{"compound": "cleavage of the Ti–O bond by HF in water for the Ti(OH)₃-OTi(OH)₃ cluster model of TiO₂", "system": "microsolvated by 6 extra waters, 1 mol/L etchant, metal binds the entering ligand first", "method": "LC-ωPBE-D3(BJ)/SMD//B3LYP-D4", "remark": "this method missed its lab check; the metal has fewer neighbors than in many solids, so may react far more easily than its film; the metal may hold too few waters; ωB97M-V's barriers on metals are below measured ones; forms with a further bridge, which can be much lower, were left out", "largest free energy barrier at 25 °C measured from the reactants or any preceding minimum [kJ mol⁻¹]": 29.6, "lg(k/s⁻¹) per bond from Eyring theory at 25 °C and c(etchant) = 1 mol/L": 7.6}
{"compound": "the aqueous oxidation of the Si-Si bond of Si(OH)F-Si on an edge of a ten-atom cage cut from silicon and capped with H, as on a (100) face (a cluster model of silicon) by peracetic acid with HF", "system": "3 further explicit waters, etchant at 1 mol/L, its parts already together, an alternative to the lowest path found, multistep oxidation", "method": "ωB97M-V/SMD//B3LYP-D4", "remark": "this method missed its lab check", "largest free energy barrier at 25 °C measured from the reactants or any preceding minimum [kJ mol⁻¹]": 67.1}
{"compound": "cleavage of the Si–Br bond in the Si(SiH₃)₃–Br cluster model of halogen-etched silicon by HF₂⁻ in aqueous solution", "system": "associative pathway, 2 additional explicit waters, etchant concentration 1 mol/L", "method": "ωB97M-V/C-PCM//B3LYP-D4", "remark": "this method missed its lab check; rough, as its top isn't a saddle", "largest free energy barrier at 25 °C measured from the reactants or any preceding minimum [kJ mol⁻¹]": 33.7, "lg(k/s⁻¹) per bond from Eyring theory at 25 °C and c(etchant) = 1 mol/L": 6.9}
{"compound": "aqueous cleavage of the Si-C bond of SiF₃-CH₂F (a cluster model of a low-k film, as made or after a plasma) by F⁻", "system": "associative pathway, 3 additional explicit waters, etchant concentration 1 mol/L", "method": "PBE0-D3(BJ)/SMD//B3LYP-D4", "remark": "this method missed its lab check", "largest free energy barrier at 25 °C measured from the reactants or any preceding minimum [kJ mol⁻¹]": 117.1, "lg(k/s⁻¹) per bond from Eyring theory at 25 °C and c(etchant) = 1 mol/L": -7.7}
{"compound": "the aqueous cleavage of the Si-N bond of Si(NH2)3-NH2 (a cluster model of silicon nitride) by H3PO4", "system": "no further explicit waters, etchant at 1 mol/L, associative path", "method": "DLPNO-CCSD(T)/CBS//B3LYP-D4 plus ωB97M-V/SMD solvation", "remark": "this method missed its lab check; ωB97M-V's Si-N barriers are far below those from measured etch rates", "largest free energy barrier at 25 °C measured from the reactants or any preceding minimum [kJ mol⁻¹]": 36.1, "lg(k/s⁻¹) per bond from Eyring theory at 25 °C and c(etchant) = 1 mol/L": 6.5}
{"compound": "Ge–Ge bond oxidation in GeH₂(OH)-GeH₃ (a germanium cluster model) by H₂SO₅ in aqueous solution", "system": "3 extra explicit H2O, preassociated etchant at 1 mol/L, multistep oxidation", "method": "LC-ωPBE-D3(BJ)/SMD//B3LYP-D4", "remark": "this method missed its lab check; B3LYP-D4 and ωB97M-V disagree, so the saddle may be misplaced; ωB97M-V's barriers for Ge and SiGe are far above those from measured etch rates", "largest free energy barrier at 25 °C measured from the reactants or any preceding minimum [kJ mol⁻¹]": 138.1, "base-10 logarithm of the per-bond Eyring rate in s⁻¹ at 25 °C and a pre-associated etchant concentration of 1 mol L⁻¹": -11.4}
{"compound": "oxidation of the Si-H bond of Si(OH)₃-H by H₂O₂ in aqueous HF", "system": "cluster + 3 explicit waters, 1 mol dm⁻³ etchant as a preassociated complex, competing non-lowest path, multistep oxidation", "method": "r2SCAN-D4/SMD//B3LYP-D4", "remark": "this method missed its lab check; a structure keeps a stray imaginary mode", "largest free energy barrier at 25 °C measured from the reactants or any preceding minimum [kJ mol⁻¹]": 62.4}
{"compound": "neutral aqueous hydrolysis of GeH₂(SiH₃)–SiH₃ (a cluster mimicking SiGe) at the Ge–Si bond", "system": "direct reaction in pure water with no adduct, 2 more waters included explicitly, alternative to the lowest route found", "method": "PBE0-D3(BJ)/SMD//B3LYP-D4", "remark": "this method missed its lab check; ωB97M-V's barriers for Ge and SiGe are far above those from measured etch rates", "largest free energy barrier at 25 °C measured from the reactants or any preceding minimum [kJ mol⁻¹]": 207.5}
{"compound": "the aqueous cleavage of the Si-O bond of Si(OH)2F-OSi(OH)3 (a cluster model of SiO2) by F⁻", "system": "no further explicit waters, etchant at 1 mol/L, associative path", "method": "PBE0-D3(BJ)/SMD//B3LYP-D4", "remark": "this method missed its lab check; with so few waters the barrier may be far off", "largest free energy barrier at 25 °C measured from the reactants or any preceding minimum [kJ mol⁻¹]": 64.8, "lg(k/s⁻¹) per bond from Eyring theory at 25 °C and c(etchant) = 1 mol/L": 1.4}
{"compound": "wet-chemical oxidation of the silicon–tin bond in SiH₃–SnH₃ (SiGeSn cluster model) by aqueous peracetic acid", "system": "3 additional explicit water molecules, 1 M etchant, stepwise oxidation", "method": "PBE0-D3(BJ)/SMD//B3LYP-D4", "remark": "this method missed its lab check", "largest free energy barrier at 25 °C measured from the reactants or any preceding minimum [kJ mol⁻¹]": 95.1, "lg(k/s⁻¹) per bond from Eyring theory at 25 °C and c(etchant) = 1 mol/L": -3.9}
{"compound": "the aqueous cleavage of the Ge-O bond of GeF3-OSi(OH)3 (a cluster model of a silicate of Ge) by HF", "system": "3 further explicit waters, etchant at 1 mol/L, associative path", "method": "ωB97M-V/C-PCM//B3LYP-D4", "remark": "this method missed its lab check", "largest free energy barrier at 25 °C measured from the reactants or any preceding minimum [kJ mol⁻¹]": 49.8, "lg(k/s⁻¹) per bond from Eyring theory at 25 °C and c(etchant) = 1 mol/L": 4.1}
{"compound": "the aqueous cleavage of the Si-Ge bond of SiH2(GeH3)-GeH3 (a cluster model of SiGe) by F⁻", "system": "no further explicit waters, etchant at 1 mol/L, associative path", "method": "LC-ωPBE-D3(BJ)/SMD//B3LYP-D4", "remark": "this method missed its lab check; rough, as its top isn't a saddle; with so few waters the barrier may be far off; ωB97M-V's barriers for Ge and SiGe are far above those from measured etch rates", "largest free energy barrier at 25 °C measured from the reactants or any preceding minimum [kJ mol⁻¹]": 38.3, "lg(k/s⁻¹) per bond from Eyring theory at 25 °C and c(etchant) = 1 mol/L": 6.1}
{"compound": "the aqueous cleavage of the Si-O bond of Si(CH=CH2)(CH3)2-OSiH3 (a cluster model of a silylated oxide or low-k film) by HF with H3O⁺", "system": "3 further explicit waters, etchant at 1 mol/L, its parts already together, direct path with no adduct", "method": "ωB97M-V/SMD//B3LYP-D4", "remark": "this method missed its lab check", "largest free energy barrier at 25 °C measured from the reactants or any preceding minimum [kJ mol⁻¹]": 79.0, "base-10 logarithm of the per-bond Eyring rate in s⁻¹ at 25 °C and a pre-associated etchant concentration of 1 mol L⁻¹": -1.1}
{"compound": "aqueous cleavage of the Si-Sb bond of Si(OH)3-SbH2 (a cluster model of antimony-doped silicon) by water", "system": "3 additional explicit water molecules, pure water, associative mechanism", "method": "ωB97M-V/C-PCM//B3LYP-D4", "remark": "this method missed its lab check", "largest free energy barrier at 25 °C measured from the reactants or any preceding minimum [kJ mol⁻¹]": 58.6, "log10 of the reaction rate per bond in 1/s from the Eyring equation for pure water at 25 °C": 2.5}
{"compound": "Si-P bond hydrolysis of Si(OH)₃-PH₂ (cluster model of P-doped silicon) in water", "system": "3 additional explicit water molecules, pure water, associative mechanism", "method": "r2SCAN-D4/SMD//B3LYP-D4", "remark": "this method missed its lab check", "largest free energy barrier at 25 °C measured from the reactants or any preceding minimum [kJ mol⁻¹]": 77.6, "log10 of the reaction rate per bond in 1/s from the Eyring equation for pure water at 25 °C": -0.8}
{"compound": "Ge-Ge scission by HF₂⁻(aq) (Ge model cluster: GeH₂(GeH₃)-GeH₃)", "system": "reactants plus 4 explicit H2O, etchant conc. 1 M, direct non-adduct route", "method": "r2SCAN-D4/SMD//B3LYP-D4", "remark": "this method missed its lab check; rough, as its top isn't a saddle; ωB97M-V's barriers for Ge and SiGe are far above those from measured etch rates", "largest free energy barrier at 25 °C measured from the reactants or any preceding minimum [kJ mol⁻¹]": 144.1, "lg(k/s⁻¹) per bond from Eyring theory at 25 °C and c(etchant) = 1 mol/L": -12.4}